DFT results

According to rev-vdW-DF2, the reaction Ru(C6H6)(tmm)* → Ru(C6H6)* + tmm* on Ru(0001) (tmm: trimethylenemethane) (remark: this method puts whole depositions too far uphill) has a surface reaction energy ΔE, each adsorbate in its own cell of -2.74 eV.

According to ωB97M-V//ωB97X-D3(BJ), the gas-phase dissociative electron attachment e⁻ + PH2(OMe) → PH2⁻ + OCH3 (remark: not checked against measurements) has a thermodynamic threshold (T = 0 K) of 2.15 eV.

At the r2SCAN level, Sc-substituted GaN in the layered hexagonal phase, kept flat, with Sc at 33.3% cation-site occupancy (clamped to the wurtzite phase's (0001) plane at -3% biaxial strain, one quasi-random Ga32Sc16N48 cell) (remark: not checked against measurements) shows a cell length a of 3.205 angstrom and a cell length c of 5.700 angstrom.

At the r²SCAN+rVV10 level, MoO2Cl2 adsorbed on a full inhibitor layer of tris(dimethylamino)(methyl)silane (bound by SiMe(NMe2)3 + H* → SiC5H15N2* + C2H7N; 1.4 per nm²), less one molecule per cell, on amorphous SiO$_2$ surface with an OH density of 4.1 nm⁻² (1.45 nm² cell) (remark: not checked against measurements; one patch of a glass that a learned potential made; the slab has a lower form) shows a molecular adsorption energy (negative if bound) of -0.91 eV.